Simulation summary

Formula, Symmetry, Functional, L* value, Redness (a*), Colour coordinate b*, Colour coordinate C* (CIELAB)
ZnCuPtHf, F-43m, r2SCAN, 69, 19, 7, 21
neodymium disulfide, P4/nmm, r2SCAN, 64, 16, 34, 38
Ga8Ag3Sr3, Immm, r2SCAN, 81, 1, -1, 2
Zn6TaZr, P4/mmm, r2SCAN, 70, 4, -2, 4